Computed values

* CrRh₃ [P6₃/mmc, hexagonal], Ni_Cr center, with 16.7% nickel: PBEsol+DMFT max. long-lived d moment (PM state) 0.805 μ_B, highest instantaneous on-site magnetic moment of the d electrons 2.305 μ_B
* Mg₂YNi [Cmcm, orthorhombic]: r2SCAN near-Fermi-level density of states (DOS, window half-width ≈ 0.2 eV) 0.576 states/eV per atom
* Ru₂CoAl₂ [I4/mmm, tetragonal], (001)-oriented surface, 21.1 Å thick layer: PBEsol magnetic moment 0.5 μB per atom
* In₆P₅Sb [P3m1, trigonal], V_In[0] center (site 4 of 6), 36 atoms per supercell, pure elements as reference: r2SCAN ΔE_f 4.4 eV
* SnBiSe₃ [P2₁/m, monoclinic]: PBEsol compression modulus 31 GPa
* Zr₃TiS₈ [R3̄m, rhombohedral], freestanding sheet, layer count 1: LDA calculated bandgap 0.5 eV
* Co2PtNi [I4/mmm], (100) surface, 5.4 Å film: HSE12s (remark: doubtful: the cells may be in different spin or electronic states, so their differences needn't come from the stated change) vacuum work function 4.4 eV
* WSeTe [Pmmn, orthorhombic], Se_Te[0] center, 24 atoms per supercell, pure elements as reference: MACE-MPA-0 (machine-learned potential) (remark: doubtful: it includes the strain energy of another functional's geometry) ΔE_f -0.7 eV
* Ba₂PI [R3̄m, rhombohedral]: PBEsol electron effective mass 0.44 mₑ
* Ti3NbC2N2 [R3m]: PET-MAD-S 1.6 (machine-learned potential) compression modulus 251 GPa
* Sc₄Ag₂CuAl [R3̄m, rhombohedral], (112̄0)-oriented surface, 7.1 Å thick layer: HISS near-Fermi-level density of states (DOS, window half-width ≈ 0.2 eV) 0.617 states/eV per atom
* CuAlSeTe [Cc, monoclinic], (010)-oriented surface, 16.3 Å thick layer: HSE06 nearest-neighbor distance averaged over all atoms 2.454 Å, slab thickness between the outermost nuclei 15.33 Å, minimum interatomic distance 2.380 Å
* Pb₂Ti₄O₉F₂ [C2/m, monoclinic], V_O[0] center (site 3 of 5), 34 atoms per supercell, pure elements as reference: r2SCAN (remark: doubtful) ΔE_f 5.6 eV
* ScPt₆In [P4/mmm, tetragonal]: PBEsol near-Fermi-level density of states (DOS, window half-width ≈ 0.4 eV) 0.599 states/eV per atom
* hexagonal ZrO, (101̄1)-oriented surface, 10.4 Å thick layer: LDA near-Fermi-level density of states (DOS, window half-width ≈ 0.2 eV) 0.287 states/eV per atom
* RuAsTe [P2₁/c, monoclinic], (001)-oriented surface, 8.8 Å thick layer: rSCAN (remark: doubtful: it includes the strain energy of another functional's geometry) surface energy 1.1 J/m²
* TiCu₃Te₃Se [R3m, rhombohedral], S_Te center, 1 in every 12 substituted: LDA near-Fermi-level density of states (DOS, window half-width ≈ 0.4 eV) 0.625 states/eV per atom
* Cs2ThI6 [P-3m1], Br substituting for I, 1 in 18: r²SCAN+rVV10+SOC (remark: doubtful: it includes the strain energy of another functional's geometry) substitution energy -0.5 eV
* Ti₂Sn [P6₃/mmc, hexagonal], Mg_Sn center, 1 in every 12 substituted: MACE-MPA-0 (machine-learned potential) substitution energy 1.6 eV
* Nb₁₀Mo [C2/m, monoclinic], (001)-oriented surface, 6.2 Å thick layer: PBEsol surface energy 2.7 J/m²
* AgAl₃ [Pmmn, orthorhombic], (010)-oriented surface, 4.0 Å thick layer: PBEsol vacuum work function 4.5 eV
* ZnMoO₄ [C2/c, monoclinic]: MACE-MPA-0 (machine-learned potential) Debye temperature from elastic wave velocities 357.6 K
* Pb₄S₃Se [Fmm2, orthorhombic], V_Se[0] center, 32 atoms per supercell, pure elements as reference: HSE06 (remark: doubtful: it includes the strain energy of another functional's geometry) ΔE_f 2.4 eV
* SrZn₂Al₆ [P4/mmm, tetragonal], Sr_Al[0] center (site 1 of 3), 36 atoms per supercell, pure elements as reference: rev-vdW-DF2 (remark: doubtful: it includes the strain energy of another functional's geometry) ΔE_f 1.0 eV
* LaPdGa [P6̄m2, hexagonal], Hg_Ga center, 1 in every 12 substituted: TM (remark: doubtful: it includes the strain energy of another functional's geometry) substitution energy 0.5 eV
* K2LiGaAs2 [Cmce], (110) surface, 14.4 Å film: GAM electron affinity 2.4 eV
* CrIr₅ [Amm2, orthorhombic]: MACE-MPA-0 (machine-learned potential) Debye temperature from elastic wave velocities 404.2 K
* IrNiCu₂ [P4mm, tetragonal], (110)-oriented surface, 9.2 Å thick layer: HSE06 vacuum work function 4.9 eV
* MnIrPt₂ [P4/mmm, tetragonal]: PBEsol+DMFT max. long-lived d moment (PM state) 3.691 μ_B, highest instantaneous on-site magnetic moment of the d electrons 3.846 μ_B
* BaCaC2O6 [P21/m], (010) surface, 7.8 Å film: HISS calculated bandgap 6.3 eV
* Na₃TeH [P6₃/mmc, hexagonal], Sb_Te center, 1 in every 6 substituted: PBEsol+D3(BJ) (remark: doubtful: it includes the strain energy of another functional's geometry) substitution energy 2.4 eV
* BaSnO3 [R-3]: rMS-RPBEl (remark: doubtful: it includes the strain energy of another functional's geometry) ΔE_f -2.0 eV/atom